DFT results

LiCuInS3 (#44) was studied in PET-MAD-S 1.6 (machine-learned potential), where its volume equals 18.8 Å³/atom.
Within PBE+D3(BJ), ordered Cd0.5Hg0.5I2 (#115) (biaxially strained by -1.5% in the (001) plane) is found to have an energy relative to the unstrained cell of 1.265 meV/atom and a mean in-plane stress, positive in tension of -0.319 GPa.
Within LDA, beta-MnO2 (P42/mnm) (-1.5% biaxial strain in the (001) plane, other dimensions held) is found to have a net magnetic moment of 0.00 μB/atom.
PbMg2I6 (#160) was studied in MACE-MPA-0+D3(BJ) (machine-learned potential), where its volume equals 36.1 Å³/atom.
Within r²SCAN, RuPd2NiSi2 (#156) (remark: doubtful: it includes the strain energy of another functional's geometry) is found to have a formation energy of -0.38 eV/atom.
Sr3CaPtO6 (#167) was studied in GGA-PBE, where its formation energy equals -2.33 eV/atom.
cubic perovskite CsCdF3 (#221) was studied in LDA, where its volume equals 16.7 Å³/atom.
Within GGA-PBEsol, Sn3SSe2 (#71) is found to have a volume of 25.4 Å³/atom.